compound  symmetry  system  method  vacuum work function [eV]
(100) In3Zr2Sc surface  Cmmm  4.4 Å thick layer  MS0  3.77